Crystal, Space group, Theory, Auxiliary-field quantum Monte Carlo correction to the cohesive energy [eV atom⁻¹]
KMgAs, P4/nmm, AFQMC on cohesion (against r2SCAN+rVV10), -0.19
ZnInAsTe, R3m, AFQMC on cohesion (against r2SCAN+rVV10), -0.13
Ca2(O2)F2, C2/m, AFQMC on cohesion (against r2SCAN), -0.14
CaSi7P10, P1, AFQMC on cohesion (against r2SCAN), 0.11
Cs2LiSbCl6, Fm-3m, AFQMC on cohesion (against r2SCAN), 0.10
CaAl2Si2-type BaMg2As2, P-3m1, AFQMC on cohesion (against r2SCAN+rVV10), -0.23
cubic zinc telluride, -, AFQMC on cohesion (against r2SCAN), 0.02
Mg2NbN3, C2/c, AFQMC on cohesion (against r2SCAN), 0.06
GePN3, Cc, AFQMC on cohesion (against r2SCAN), 0.07
K2NaAs, P63/mmc, AFQMC on cohesion (against r2SCAN+rVV10), -0.14
Mg3BN3 (magnesium boron nitride), P63/mmc, AFQMC on cohesion (against r2SCAN), -0.12
K2NiF4-type Ca2GeO4, I4/mmm, AFQMC on cohesion (against r2SCAN), -0.11
NaAl(PO4)F, C2/c, AFQMC on cohesion (against r2SCAN), -0.01
Zr3GeO8, I-42m, AFQMC on cohesion (against r2SCAN), 0.11
NaZnP, P4/nmm, AFQMC on cohesion (against r2SCAN), -0.03
chalcopyrite BeSnP2, -, AFQMC on cohesion (against r2SCAN+rVV10), -0.09